Simulation summary

r2SCAN predicts that AlTiFe2 in Fm-3m has a formation enthalpy of -0.26 eV per atom.